DFT results

Q: What does DFT (r2SCAN) give for Ir as a dilute alloying solute in delta-Cr?
A: The change of volume by one atom of Ir on Cr's site is 3.4 Å³.